{"formula": "Ba2ScBiSn2O9", "sg": "Cmmm", "xc": "r2SCAN meta-GGA", "onset of strong absorption (10 per μm) [eV]": 3.306, "reflectance at 589 nm [%]": 17.07, "refractive index at 589 nm": 2.408, "extinction coefficient at 589 nm": 0.000, "refractive index at 193 nm": 1.960, "extinction coefficient at 193 nm": 0.680}
{"formula": "CaCdO6TeZn", "sg": "R3, no. 146", "xc": "DFT (PBEsol)", "onset of strong absorption (10 per μm) [eV]": 3.310, "reflectance at 589 nm [%]": 14.81, "refractive index at 589 nm": 2.251, "extinction coefficient at 589 nm": 0.012, "refractive index at 193 nm": 2.273, "extinction coefficient at 193 nm": 0.425}
{"formula": "Na4AlGaF10", "sg": "C2/m", "case": "+5.4% shear strain between [100] and [010]", "xc": "HSE06 hybrid DFT", "onset of strong absorption (10 per μm) [eV]": 9.255, "reflectance at 589 nm [%]": 1.813, "refractive index at 589 nm": 1.311, "extinction coefficient at 589 nm": 0.000, "refractive index at 193 nm": 1.364, "extinction coefficient at 193 nm": 0.000}
{"formula": "LiBSe2", "sg": "I-42d", "case": "-1.5% uniaxial strain along [001], other dimensions held", "xc": "HSE06 hybrid DFT", "onset of strong absorption (10 per μm) [eV]": 4.773, "reflectance at 589 nm [%]": 17.82, "refractive index at 589 nm": 2.461, "extinction coefficient at 589 nm": 0.000, "refractive index at 193 nm": 3.156, "extinction coefficient at 193 nm": 1.793}
{"formula": "Na4Y2ScInS8", "sg": "C2/m", "case": "+2% biaxial strain in the (100) plane", "xc": "HSE06 hybrid DFT", "onset of strong absorption (10 per μm) [eV]": 3.495, "reflectance at 589 nm [%]": 17.60, "refractive index at 589 nm": 2.445, "extinction coefficient at 589 nm": 0.003, "refractive index at 193 nm": 2.623, "extinction coefficient at 193 nm": 1.307}
{"formula": "CuAu-ordered CuInS2", "case": "(001)-plane biaxial strain: -1.6%", "xc": "evGW0@r2SCAN", "onset of strong absorption (10 per μm) [eV]": 2.153, "reflectance at 589 nm [%]": 25.37, "refractive index at 589 nm": 2.960, "extinction coefficient at 589 nm": 0.428, "refractive index at 193 nm": 2.587, "extinction coefficient at 193 nm": 1.706, "measured": "unstrained CuInS2 (chalcopyrite, I-42d): refractive index 2.6"}
{"formula": "Al3InP4S12Se4", "sg": "P1", "xc": "r2SCAN meta-GGA", "onset of strong absorption (10 per μm) [eV]": 3.405, "reflectance at 589 nm [%]": 19.09, "refractive index at 589 nm": 2.551, "extinction coefficient at 589 nm": 0.000, "refractive index at 193 nm": 2.257, "extinction coefficient at 193 nm": 1.494}
{"formula": "inverse perovskite GeOSr3", "sg": "Pnma, no. 62", "case": "pressurized to 2 GPa", "xc": "r2SCAN meta-GGA", "remark": "doubtful: the k-mesh, or the interpolation on it, may be too coarse", "onset of strong absorption (10 per μm) [eV]": 0.991, "reflectance at 589 nm [%]": 36.92, "refractive index at 589 nm": 3.710, "extinction coefficient at 589 nm": 1.157}